DFT results

crystal	space group	system	functional	remark	defect formation energy [eV]
TiTaAl$_4$	Amm2	neutral Al vacancy (V$_\text{Al}$) (site 3 of 4), 36-atom supercell, referenced to the pure elements	PBE	-	1.94
W2SSe3	P3m1	neutral Se-on-W antisite (next to 6 Se), 24-atom cell, from the pure elements	PBE+D3(BJ)	-	5.04
CaCdSn	P31m	neutral Cd vacancy (V$_\text{Cd}$), 27-atom supercell, referenced to the pure elements	PBE	doubtful: it includes the strain energy of another functional's geometry	0.41
Al$_6$P$_5$As	Pm	neutral Al vacancy (V$_\text{Al}$) (site 2 of 6), 24-atom supercell, referenced to the pure elements	PET-OMat-S (machine-learned potential)	-	4.93
ordered Sn$_{0.375}$Si$_{0.625}$	P$\bar{4}$3m	neutral Si vacancy (V$_\text{Si}$) (next to 1 Si and 3 Sn), 32-atom supercell, Sn-rich conditions	r2SCAN+rVV10	doubtful: it includes the strain energy of another functional's geometry	2.40
HfCoNiSi2	C2/m	neutral Si vacancy (next to 1 Co, 3 Ni and 1 Si), 30-atom cell, from the pure elements	PBEsol	-	2.81
wurtzite indium(III) phosphide	P6$_3$mc	neutral P antisite on the In site (P$_\text{In}$), 36-atom supercell, P-rich conditions	MACE-MPA-0+D3(BJ) (machine-learned potential)	-	1.12
BCT-zinc(II) oxide	-	neutral interstitial Li atom (Li$_\text{i}$), 32-atom supercell, referenced to the pure elements	PBEsol	-	-0.62
β-manganese dioxide	-	neutral native O interstitial (O$_\text{i}$), 24-atom supercell, Mn-rich conditions	r2SCAN+rVV10	doubtful: it includes the strain energy of another functional's geometry	9.03
ordered SnS$_{1.5}$Se$_{0.5}$	Imm2	neutral Se vacancy (V$_\text{Se}$), 24-atom supercell, referenced to the pure elements	PET-OMat-S (machine-learned potential)	-	1.23
SnBiSbTe4	R3m	neutral Bi-on-Sn antisite, 28-atom cell, from the pure elements	optB88-vdW	doubtful: it includes the strain energy of another functional's geometry	0.69
γ-silicon nitride	-	neutral N vacancy (V$_\text{N}$), 28-atom supercell, Si-rich conditions	revPBE	doubtful: it includes the strain energy of another functional's geometry	3.23
CaCrF4	I4/mcm	neutral F vacancy, 24-atom cell, from the pure elements	PBEsol	-	5.65
ScInAlN$_3$	P3m1	neutral Al vacancy (V$_\text{Al}$), 24-atom supercell, referenced to the pure elements	LDA	-	7.84
Al$_3$InPAs$_3$	Amm2	neutral P antisite on the Al site (P$_\text{Al}$) (next to 4 As), 32-atom supercell, referenced to the pure elements	SevenNet-l3i5 (machine-learned potential)	-	1.87
CaCN2	C2/m	neutral C vacancy, under -0.5% of biaxial strain in the (0001) plane, 32-atom cell, from the pure elements	rSCAN	doubtful: it includes the strain energy of another functional's geometry	3.64
ordered Cd$_{0.5}$Zn$_{0.5}$Te	R3m	neutral Cd vacancy (V$_\text{Cd}$), 28-atom supercell, referenced to the pure elements	PBEsol+D3(BJ)	doubtful: it includes the strain energy of another functional's geometry	2.81
Ga$_2$AlN$_3$	P3m1	neutral Al vacancy (V$_\text{Al}$) (site 1 of 2), 36-atom supercell, referenced to the pure elements	LDA	doubtful: it includes the strain energy of another functional's geometry	9.64
Ge$_3$N$_4$ (germanium(IV) nitride)	P31c	neutral interstitial O atom (O$_\text{i}$), 28-atom supercell, N-rich conditions	SevenNet-l3i5+D3(BJ) (machine-learned potential)	-	0.98
ordered Mg$_{0.75}$Zn$_{0.25}$O	Pm$\bar{3}$m	neutral O vacancy (V$_\text{O}$) (next to 4 Mg and 2 Zn), 32-atom supercell, referenced to the pure elements	LDA	doubtful: it includes the strain energy of another functional's geometry	6.54
MgSn$_2$O$_4$	Imma	neutral O vacancy (V$_\text{O}$) (3-fold site), 28-atom supercell, referenced to the pure elements	PBEsol	doubtful: it includes the strain energy of another functional's geometry	3.41
Al$_2$AsPO$_8$	P222	neutral As antisite on the Al site (As$_\text{Al}$) (site 2 of 2), 24-atom supercell, referenced to the pure elements	r2SCAN	doubtful: it includes the strain energy of another functional's geometry	6.79
NaSi$_2$	P4$_1$32	neutral Na vacancy (V$_\text{Na}$), 24-atom supercell, Na-rich conditions	PBEsol	-	1.85
Hg2SSe	P-4m2	neutral Hg vacancy, 32-atom cell, from the pure elements	r2SCAN	-	2.21